| Compound | System | Theory | Remark | Adsorption energy (negative if bound) [eV] |
|---|---|---|---|---|
| acetic acid adsorbed on fluorinated α-Al2O3(0001), with 15.3 bridging F per nm² | coverage 0.73 per nm², intact | r²SCAN+rVV10 | not checked against measurements | -0.32 |
| CHF$_3$ adsorbed on non-crystalline SiO$_2$ after drying, with strained, exposed Si atoms and 1.4 free OH per square nanometre | coverage 0.69 per nm², intact | HSE06-D3//r²SCAN+rVV10 | the same calculation in r2SCAN+rVV10 missed its lab check; one small patch, and a learned potential made the glass; the surface is metastable, as it has a lower form | -0.37 |
| PH3 adsorbed on Ru(0001) | - | rev-vdW-DF2 | this method missed its lab check; some starts fell apart, so it may be short-lived | -1.64 |
| Hf(NMe2)4 adsorbed on chlorinated rutile TiO2(110), with 2.6 terminal Cl and 2.6 bridging Cl per nm² | coverage 0.87 per nm², intact | r²SCAN+rVV10 | not checked against measurements; partly dissociated, with a bond stretched by over 18%; the gap nearly closes, so it's sensitive to the cell and method; depends on the slab's thickness; at best metastable, as a reacted form is lower in r2SCAN+rVV10 | -1.48 |